Simulation summary

Formula & Space group & Case & Method & Remark & Result & measured \\
\hline
Mg2PN3 & Cmc21, No. 36 & -1% isotropic strain within the (100) plane & HSE & - & computed lowest direct bandgap 5.855 eV & - \\
W2NbHfC4 & Cmmm, No. 65 & - & r²SCAN+SOC & - & volume per atom 11.0 Å³/atom & - \\
CoFe2Ge & P4/mmm, No. 123 & +1% isotropic strain within the (100) plane & GGA-PBEsol & - & volume per atom 11.3 Å³/atom & - \\
ScIr2Ga4 & R-3m & - & rVV10 & - & E_f -0.57 eV/atom & - \\
AlMoOCl4 & C2/m, No. 12 & - & rVV10 & doubtful & E_f -1.35 eV/atom & - \\
wurtzite Si0.5Ge0.5 & - & 1 GPa & HSE & - & computed band-gap energy 0.95 eV & Si0.5Ge0.5 (alloy, amorphous): optical gap 1.43 eV (film, hydrogenated a-Si,Ge:H, about 50 at.% Ge, magnetron sputtered, Tauc plot) \\
Cu3Au-type Ir3Ti & - & (111) biaxial strain, ε∥ = +2%, ε⊥ = 0 & HSE & without LO-TO splitting & maximum zone-center phonon frequency (no LO-TO splitting) 192 cm^-1 & - \\
Ru5TaSi4 & P4/mmm, No. 123 & +0.75% isotropic strain within the (110) plane & r²SCAN+SOC & doubtful & strain energy per atom 1.836 meV atom⁻¹ & - \\